{"formula": "Al2TeO6", "sg": "P-31m, trigonal", "case": "+1.5% biaxial strain in the (11-20) plane", "xc": "HSE06 hybrid DFT", "electron effective mass [m_e]": 0.33}
{"formula": "Nb2TiWC4", "sg": "P3m1", "xc": "r2SCAN+SOC", "density of states within about 0.2 eV of the Fermi level [states/eV per atom]": 0.514}
{"formula": "Pb6S3SeTe2", "sg": "Cm, monoclinic", "xc": "DFT-LDA", "calculated band gap [eV]": 0.6}
{"formula": "barium calcium tin oxide (Ba3CaSn2O9)", "sg": "P-3m1, trigonal", "xc": "MACE-MPA-0 (machine-learned potential)", "bulk modulus [GPa]": 100}
{"formula": "strontium titanium tin oxide (Sr2Ti2SnO8)", "sg": "C2/m, monoclinic", "xc": "LC-ωPBE", "volume [Å³/atom]": 14}
{"formula": "In2TeSe", "sg": "Fmmm, orthorhombic", "xc": "SCAN+rVV10", "volume [Å³/atom]": 30}
{"formula": "barium iridium oxide (Ba3IrO6)", "sg": "C2/m, monoclinic", "case": "-2.4% biaxial strain in the (010) plane", "xc": "HSE06 hybrid DFT", "volume [Å³/atom]": 16}
{"formula": "CN6O", "sg": "Pnma, orthorhombic", "case": "+1.5% biaxial strain in the (001) plane", "xc": "rev-vdW-DF2", "calculated smallest direct gap [eV]": 3.535}
{"formula": "Hg5Se2Te3", "sg": "Immm, orthorhombic", "xc": "HSE06 hybrid DFT", "calculated band gap [eV]": 0.0}
{"formula": "intermetallic RuNiAl2", "sg": "P4/mmm, tetragonal", "xc": "HSE06 hybrid DFT", "elastic Debye temperature [K]": 574.1}
{"formula": "mercury magnesium sulfide (HgMg4S5)", "sg": "I-4, tetragonal", "xc": "DFT-LDA", "remark": "doubtful: it includes the strain energy of another functional's geometry", "formation energy [eV/atom]": -1.3}
{"formula": "Ni5Cu2Au2", "sg": "Immm", "case": "-2% biaxial strain in the (001) plane", "xc": "EAM (force field)", "volume [Å³/atom]": 12}